* atomic B on the Si-terminated MnP-type RhSi(011) surface, lattice setting b < a < c, 1.3 × 10¹⁴ B atoms/cm², preferred site: rev-vdW-DF2 (remark: this method missed its lab check on pure metals) energy change on dissociating gaseous BH₃ into one B adatom and 3/2 H₂(g) (negative if energy is released) -0.08 eV
* atomic S on the stepped Ru(10-15) surface, 1.0 S atoms per nm², energetically preferred site: r²SCAN+rVV10 on rescaled rev-vdW-DF2 geometries (remark: the same calculation in rev-vdW-DF2 missed its lab check on pure metals) energy change on adsorbing one sulfur atom from gaseous H₂S, leaving H₂ in the gas phase (negative if energy is released) -3.00 eV